Calculated properties

In₀.₀₆₂₅Ga₀.₉₃₇₅P/In₀.₀₆₂₅Al₀.₉₃₇₅P, pseudomorphic on GaP(001)
functional: HSE06+SOC
electron barrier from the first layer into the second: -0.542 eV
hole barrier from the first layer into the second: 0.531 eV
calculated first layer's gap: 2.161 eV
calculated second layer's gap: 2.150 eV

In0.0625Al0.375Ga0.5625P/Al0.625Ga0.375As0.75P0.25 on GaAs(001)
functional: HSE06+SOC
electron barrier from the first layer into the second: 0.179 eV
hole barrier from the first layer into the second: -0.094 eV
calculated first layer's gap: 1.829 eV
calculated second layer's gap: 1.914 eV